Calculated properties

Formula, Symmetry, System, Method, Remark, Result
Al2GaAs3, "P3m1, no. 156", +0.8% biaxial strain in the (11-20) plane, PET-OMat-S (machine-learned potential), -, E(ε) − E(0) 1.293 meV per atom; mean in-plane stress (negative in compression) 1.092 GPa
Ir6TiHfSc4, "C2/m, no. 12", +1% biaxial strain in the (100) plane, r2SCAN meta-GGA, -, lowest zone-centre optic mode frequency (negative when imaginary) 54.80 1/cm
AgNi4Sn, F-43m, on the lattice of AgCu4Sn, r2SCAN meta-GGA, -, density of states N(E) averaged over approximately E_F ± 0.2 eV 1.137 states/eV per atom
VCs2OF5, "I4mm, no. 107", -, optB88-vdW, doubtful: it includes the strain energy of another functional's geometry, ΔH_f -3.0 eV per atom